r2SCAN meta-GGA predicts that BaPtAsO6 in P312 has a Vzz at the Ba nucleus of -18.0 ×10²¹ V/m², a Ba-site field-gradient asymmetry parameter of 0.10, a size of the Ba NMR quadrupolar coupling CQ of 103 MHz, a highest nuclear quadrupole resonance frequency of barium of 51.4 MHz, a Vzz at the As nucleus of 4.93 ×10²¹ V/m² and an As-site field-gradient asymmetry parameter of 0.26. r2SCAN meta-GGA gives Y3Ru4Al12 in P63/mmc a Vzz at the Y nucleus of 6.70 ×10²¹ V/m² and an Y-site field-gradient asymmetry parameter of 0.13. r²SCAN+rVV10 gives GdYCBr2 in P3m1 a Vzz at the C nucleus of 0.174 ×10²¹ V/m² and a C-site field-gradient asymmetry parameter of 0.00. r²SCAN+rVV10 predicts that Y3PoI7 in P3m1 has a Vzz at the Y nucleus of 0.66 ×10²¹ V/m², an Y-site field-gradient asymmetry parameter of 0.15, a Vzz at the Po nucleus of 10.7 ×10²¹ V/m² and a Po-site field-gradient asymmetry parameter of 0.00. r2SCAN meta-GGA gives Ca(N3)2 in Fddd a Vzz at the Ca nucleus of -1.51 ×10²¹ V/m², a Ca-site field-gradient asymmetry parameter of 0.43, a size of the Ca NMR quadrupolar coupling CQ of 1.49 MHz and a highest nuclear quadrupole resonance frequency of calcium of 0.313 MHz. r²SCAN+U gives Cd(VO)2(PO4)2 in Fdd2 a Vzz at the Cd nucleus of 10.8 ×10²¹ V/m², a Cd-site field-gradient asymmetry parameter of 0.14, a Vzz at the V nucleus of -2.46 ×10²¹ V/m², a V-site field-gradient asymmetry parameter of 0.93, a size of the V NMR quadrupolar coupling CQ of 3.09 MHz and a highest nuclear quadrupole resonance frequency of vanadium of 0.600 MHz. r²SCAN+rVV10 gives TiV2Te6 in C2/m a Vzz at the Ti nucleus of -3.30 ×10²¹ V/m², a Ti-site field-gradient asymmetry parameter of 0.42, a size of the Ti NMR quadrupolar coupling CQ of 19.7 MHz, a highest nuclear quadrupole resonance frequency of titanium of 4.15 MHz, a Vzz at the V nucleus of 4.28 ×10²¹ V/m² and a V-site field-gradient asymmetry parameter of 0.60. r²SCAN+rVV10 predicts that AlBr3·6H2O in R-3c has a Vzz at the Al nucleus of 0.086 ×10²¹ V/m², an Al-site field-gradient asymmetry parameter of 0.00, a size of the Al NMR quadrupolar coupling CQ of 0.304 MHz, a highest nuclear quadrupole resonance frequency of aluminum of 0.091 MHz, a Vzz at the O nucleus of -14.9 ×10²¹ V/m² and an O-site field-gradient asymmetry parameter of 0.51. r2SCAN meta-GGA predicts that SnTaSe2 in C2 has a Vzz at the Ta nucleus of 7.02 ×10²¹ V/m², a Ta-site field-gradient asymmetry parameter of 0.45, a size of the Ta NMR quadrupolar coupling CQ of 538 MHz and a highest nuclear quadrupole resonance frequency of tantalum of 113 MHz. r2SCAN meta-GGA gives TlIn2AlF6 in P-1 a Vzz at the Tl nucleus of -11.3 ×10²¹ V/m², a Tl-site field-gradient asymmetry parameter of 0.09, a Vzz at the In nucleus of -5.99 ×10²¹ V/m², an In-site field-gradient asymmetry parameter of 0.73, a size of the In NMR quadrupolar coupling CQ of 112 MHz and a highest nuclear quadrupole resonance frequency of indium of 17.8 MHz. r²SCAN+rVV10 predicts that Ca6PtSb2 in P-62m has a Vzz at the Sb nucleus of -0.44 ×10²¹ V/m², a Sb-site field-gradient asymmetry parameter of 0.00, a size of the Sb NMR quadrupolar coupling CQ of 5.83 MHz and a highest nuclear quadrupole resonance frequency of antimony of 1.75 MHz. r2SCAN meta-GGA predicts that Na3Ce3TiS8 in R-3m has a Vzz at the Na nucleus of 0.25 ×10²¹ V/m², a Na-site field-gradient asymmetry parameter of 0.93, a size of the Na NMR quadrupolar coupling CQ of 0.625 MHz, a highest nuclear quadrupole resonance frequency of sodium of 0.355 MHz, a Vzz at the Ti nucleus of -0.62 ×10²¹ V/m² and a Ti-site field-gradient asymmetry parameter of 0.00. r2SCAN meta-GGA gives Y2Mn5B4 in Fmmm a Vzz at the Y nucleus of -5.46 ×10²¹ V/m², an Y-site field-gradient asymmetry parameter of 0.23, a Vzz at the B nucleus of 0.86 ×10²¹ V/m², a B-site field-gradient asymmetry parameter of 0.50, a size of the B NMR quadrupolar coupling CQ of 0.849 MHz and a highest nuclear quadrupole resonance frequency of boron of 0.442 MHz. r2SCAN meta-GGA gives SrLaGe in Pnma a Vzz at the Sr nucleus of -1.41 ×10²¹ V/m², a Sr-site field-gradient asymmetry parameter of 0.65, a size of the Sr NMR quadrupolar coupling CQ of 10.4 MHz, a highest nuclear quadrupole resonance frequency of strontium of 1.67 MHz, a Vzz at the La nucleus of 9.31 ×10²¹ V/m² and a La-site field-gradient asymmetry parameter of 0.40. r²SCAN+rVV10 predicts that ZnAu2(CN)8·8H2O in P-1 has a Vzz at the Zn nucleus of 1.82 ×10²¹ V/m², a Zn-site field-gradient asymmetry parameter of 0.89, a size of the Zn NMR quadrupolar coupling CQ of 5.37 MHz and a highest nuclear quadrupole resonance frequency of zinc of 1.44 MHz. r2SCAN meta-GGA predicts that SrLa3Ir8 in R3m has a Vzz at the Sr nucleus of -0.15 ×10²¹ V/m², a Sr-site field-gradient asymmetry parameter of 0.00, a size of the Sr NMR quadrupolar coupling CQ of 1.07 MHz and a highest nuclear quadrupole resonance frequency of strontium of 0.179 MHz. r2SCAN meta-GGA gives Cr4InGaN2 in P-6m2 a Vzz at the In nucleus of -16.2 ×10²¹ V/m², an In-site field-gradient asymmetry parameter of 0.11, a size of the In NMR quadrupolar coupling CQ of 302 MHz, a highest nuclear quadrupole resonance frequency of indium of 50.2 MHz, a Vzz at the Ga nucleus of -12.9 ×10²¹ V/m² and a Ga-site field-gradient asymmetry parameter of 0.18. r2SCAN meta-GGA gives Ta6Mo in I4/mmm a Vzz at the Mo nucleus of -1.63 ×10²¹ V/m², a Mo-site field-gradient asymmetry parameter of 0.00, a size of the Mo NMR quadrupolar coupling CQ of 0.867 MHz and a highest nuclear quadrupole resonance frequency of molybdenum of 0.260 MHz. r2SCAN meta-GGA gives Y2ScRhAl3Ge2 in Amm2 a Vzz at the Y nucleus of 2.66 ×10²¹ V/m², an Y-site field-gradient asymmetry parameter of 0.55, a Vzz at the Sc nucleus of 1.28 ×10²¹ V/m², a Sc-site field-gradient asymmetry parameter of 0.81, a size of the Sc NMR quadrupolar coupling CQ of 6.79 MHz and a highest nuclear quadrupole resonance frequency of scandium of 1.35 MHz. r2SCAN meta-GGA predicts that Ga2AlCrS6 in C2/c has a Vzz at the Ga nucleus of 3.47 ×10²¹ V/m², a Ga-site field-gradient asymmetry parameter of 0.91, a size of the Ga NMR quadrupolar coupling CQ of 14.3 MHz, a highest nuclear quadrupole resonance frequency of gallium of 8.09 MHz, a Vzz at the Al nucleus of -1.34 ×10²¹ V/m² and an Al-site field-gradient asymmetry parameter of 0.03. r2SCAN meta-GGA predicts that MnPd9Cu2 in P4/mmm has a Vzz at the Mn nucleus of -0.26 ×10²¹ V/m², a Mn-site field-gradient asymmetry parameter of 0.00, a size of the Mn NMR quadrupolar coupling CQ of 2.06 MHz, a highest nuclear quadrupole resonance frequency of manganese of 0.618 MHz and a Vzz at the Cu nucleus of 0.02 ×10²¹ V/m². r2SCAN meta-GGA predicts that Ba3SrMg in Pm-3m has a Vzz at the Sr nucleus of -2.73 ×10²¹ V/m², a Sr-site field-gradient asymmetry parameter of 0.00, a size of the Sr NMR quadrupolar coupling CQ of 20.1 MHz, a highest nuclear quadrupole resonance frequency of strontium of 3.36 MHz, a Vzz at the Mg nucleus of -0.93 ×10²¹ V/m² and a Mg-site field-gradient asymmetry parameter of 0.16. r2SCAN meta-GGA gives CsTlTiF6 in P312 a Vzz at the Ti nucleus of 0.57 ×10²¹ V/m², a Ti-site field-gradient asymmetry parameter of 0.00, a size of the Ti NMR quadrupolar coupling CQ of 3.42 MHz, a highest nuclear quadrupole resonance frequency of titanium of 0.732 MHz, a Vzz at the F nucleus of 4.35 ×10²¹ V/m² and a F-site field-gradient asymmetry parameter of 0.39. r2SCAN meta-GGA predicts that LaAuZn3 in Cmcm has a Vzz at the La nucleus of 3.90 ×10²¹ V/m², a La-site field-gradient asymmetry parameter of 0.93, a size of the La NMR quadrupolar coupling CQ of 19.4 MHz and a highest nuclear quadrupole resonance frequency of lanthanum of 3.77 MHz.